First-principles data

bare W(110), reaction MoOF4 → MoF4* + O* at a full inhibitor layer of butanethiol (bound by BuSH → C4H9S* + ½ H2; 6.1 per nm²), 1.48 nm² cell, gas at 10 Pa by transition-state theory on r2SCAN+rVV10 (remark: not checked against measurements; from a constrained structure, not a true saddle; the adsorbed precursor is ionized, so this holds only at about one per cell; the inhibitors move aside, over an unknown barrier; the top may be a constrained point on the way into the layer; with estimated vibrations) => lg(r$_{net}$ / s⁻¹) per site, competing pathways excluded, T = 250 °C -4.6, lg(r$_{net}$ / s⁻¹) per site, competing pathways excluded, T = 400 °C -3.5, lg(r$_{net}$ / s⁻¹) per site, competing pathways excluded, T = 550 °C -2.8
bare (10$\bar{1}$0) face of ruthenium, reaction MoO2Cl2 → MoOCl2* + O* at a full inhibitor layer of aniline (bound by aniline → C6H6N* + ½ H2; 3.3 per nm²), A = 0.92 nm², P = 10 Pa by transition-state theory on optB88-vdW//r2SCAN+rVV10 (remark: not checked against measurements; an unconfirmed saddle; its electronic state is in doubt; r2SCAN+rVV10's magnetism here may be an artefact; the inhibitors move aside, over an unknown barrier; the product can fall back, so it assumes a further step that takes 1 s; with estimated vibrations) => lg(r$_{net}$ / s⁻¹) per site, competing pathways excluded, T = 250 °C 1.1, lg(r$_{net}$ / s⁻¹) per site, competing pathways excluded, T = 400 °C -2.1, lg(r$_{net}$ / s⁻¹) per site, competing pathways excluded, T = 550 °C -4.2
methylated amorphous SiO2 (a model of SiOCH), with 2.8 Si-CH3 and 1.4 OH per nm², carrying the product of O-H* + CoCp2 → O-Co(C5H5)* + CpH, reaction Co(C5H5)* + H2 → CoH* + CpH, 1.45 nm² cell, gas at 10 Pa by transition-state theory on r2SCAN+rVV10 (remark: not checked against measurements; a spin crossing wasn't calculated; one patch of a glass that a learned potential made; the precursor's own reaction is doubtful; the product can fall back, so it assumes a further step that takes 1 s; the slab may have a lower form) => lg(r$_{net}$ / s⁻¹) per site, competing pathways excluded, T = 150 °C -15.6, lg(r$_{net}$ / s⁻¹) per site, competing pathways excluded, T = 250 °C -13.0, lg(r$_{net}$ / s⁻¹) per site, competing pathways excluded, T = 350 °C -9.8, lg(r$_{net}$ / s⁻¹) per site, competing pathways excluded, T = 450 °C -7.5
amorphous HfO$_2$ with 6.7 OH/nm², reaction [C6H4N3]* + HfCp(NMe2)3 → NMe2* + [C6H4N3]Hf(C5H5)(NMe2)2* (HfCp(NMe2)3 = (cyclopentadienyl)tris(dimethylamido)hafnium) at a full inhibitor layer of benzotriazole (bound by benzotriazole + OH* → C6H4N3* + H2O; 4.2 per nm²), A = 1.19 nm², P = 10 Pa by transition-state theory on rev-vdW-DF2//r2SCAN+rVV10 (remark: not checked against measurements; a higher saddle may lie on the way; a product has no bond to the surface, and might desorb; from a constrained structure, not a true saddle; one patch of a glass that a learned potential made; with estimated vibrations) => lg(r$_{net}$ / s⁻¹) per site, competing pathways excluded, T = 150 °C -33.4, lg(r$_{net}$ / s⁻¹) per site, competing pathways excluded, T = 250 °C -28.4, lg(r$_{net}$ / s⁻¹) per site, competing pathways excluded, T = 350 °C -25.0
bare TiN(100), reaction [C2H6N]* + Ru(cymene)(chd) → [C2H6N]Ru(cymene)* + chd (Ru(cymene)(chd) = (1,3-cyclohexadiene)(p-cymene)ruthenium) at a full inhibitor layer of bis(dimethylamino)dimethylsilane (bound by SiMe2(NMe2)2 → SiC4H12N* + C2H6N*; 1.1 per nm²), 1.78 nm² cell, gas at 10 Pa by transition-state theory on optB88-vdW//r2SCAN+rVV10 (remark: not checked against measurements; a spectator ligand has slipped on or left its metal; from a constrained structure, not a true saddle; with estimated vibrations) => lg(r$_{net}$ / s⁻¹) per site, competing pathways excluded, T = 150 °C -24.1, lg(r$_{net}$ / s⁻¹) per site, competing pathways excluded, T = 250 °C -20.0, lg(r$_{net}$ / s⁻¹) per site, competing pathways excluded, T = 350 °C -17.2
bare (111) face of copper, reaction [C4H9S]* + Ru(tmm)(CO)3 → [C4H9S]Ru(tmm)(CO)2* + CO (Ru(tmm)(CO)3 = tricarbonyl(trimethylenemethane)ruthenium) at a full inhibitor layer of butanethiol (bound by BuSH → C4H9S* + ½ H2; 6.1 per nm²), A = 1.48 nm², P = 10 Pa by transition-state theory on rev-vdW-DF2//r2SCAN+rVV10 (remark: not checked against measurements; from a constrained structure, not a true saddle; the final products' energy is unknown; with estimated vibrations) => lg(r$_{net}$ / s⁻¹) per site, competing pathways excluded, T = 150 °C -90.7, lg(r$_{net}$ / s⁻¹) per site, competing pathways excluded, T = 250 °C -73.6, lg(r$_{net}$ / s⁻¹) per site, competing pathways excluded, T = 350 °C -61.9
amorphous Si$_3$N$_4$ with surface densities of 4.3 NH$_2$ and 4.3 NH per nm², reaction N-H* + Hf(NMe2)4 → N-Hf(NMe2)3* + HNMe2 (Hf(NMe2)4 = tetrakis(dimethylamido)hafnium) at a full inhibitor layer of phenol (bound by phenol → C6H5O* + H*; 1.7 per nm²), A = 1.16 nm², P = 10 Pa by transition-state theory on ωB97M-V//r2SCAN+rVV10 (remark: not checked against measurements; its edge-sharing tetrahedra may be unusually reactive; one patch of a glass that a learned potential made; the slab has a lower form; with estimated vibrations) => lg(r$_{net}$ / s⁻¹) per site, competing pathways excluded, T = 150 °C -1.4, lg(r$_{net}$ / s⁻¹) per site, competing pathways excluded, T = 250 °C -2.0, lg(r$_{net}$ / s⁻¹) per site, competing pathways excluded, T = 350 °C -2.5